DFT results

[revPBE+D3(BJ)] CaC2-type lutetium dicarbide(100) surface (space group I4/mmm, tetragonal), film thickness 8.8 Å: work function = 3.19 eV
[BLYP] antifluorite lithium sulphide(110) surface (space group Fm3̄m, cubic), film thickness 4.0 Å: electron affinity = 1.58 eV
[DFT (PBEsol)] CoCuSbAs(112̄0) surface (space group P3m1, trigonal), film thickness 5.7 Å: surface energy = 1.15 J/m2
[DFT (PBEsol)] Sb₃AsP₃I₃, freestanding sheet (remark: doubtful): electron affinity = 4.67 eV